Simulation summary

monoclinic GeNa₄S₆Si (space group Cm, no. 8); PBEsol (remark: doubtful: it includes the strain energy of another functional's geometry); energy of formation -0.91 eV per atom
TiMoN2 (space group P-6m2); PBEsol; energy of formation -1.16 eV per atom
Y2Al3GaN6 (space group P1); PBE (remark: doubtful: it includes the strain energy of another functional's geometry); energy of formation -1.21 eV per atom
orthorhombic B₂FeNi (space group Pmn2₁, no. 31); PBE; energy of formation -0.33 eV per atom
trigonal Ge₂S₅Sc₂ (space group P3̄m1, no. 164); r2SCAN (remark: doubtful: it includes the strain energy of another functional's geometry); energy of formation -1.23 eV per atom
orthorhombic NbW₃ (space group Cmmm, no. 65); PET-OMat-S (machine-learned potential); energy of formation -0.04 eV per atom
orthorhombic O₄SiZn₂ (space group Pbam, no. 55); PBEsol; energy of formation -1.98 eV per atom [experiment: O4SiZn2 (R-3): formation enthalpy -1643.1 kJ/mol (298 K)]
zircon-type GeO₄Th; PBEsol; energy of formation -2.84 eV per atom
Si3GeSn2 (space group P3m1); PBEsol; energy of formation 0.11 eV per atom
orthorhombic HfSiTa (space group Fmmm, no. 69); WC (remark: doubtful: it includes the strain energy of another functional's geometry); energy of formation -0.69 eV per atom
Pd4Ni2Sn2Ge (space group Pm); optB88-vdW; energy of formation -0.30 eV per atom
trigonal Cd₃Hg₃S₃SeTe₂ (space group P31m, no. 157); RPBE; energy of formation -0.41 eV per atom
NiCuAl (space group P3m1); PBEsol; energy of formation -0.14 eV per atom
Pb2GeSiO8 (space group I-4); RPBE (remark: doubtful: it includes the strain energy of another functional's geometry); energy of formation -1.06 eV per atom
rhombohedral GeSb₂Se₄ (space group R3m, no. 160); AM05 (remark: doubtful: it includes the strain energy of another functional's geometry); energy of formation -0.22 eV per atom
monoclinic AsPTa (space group Cm, no. 8); LAK (remark: doubtful: it includes the strain energy of another functional's geometry); energy of formation -0.50 eV per atom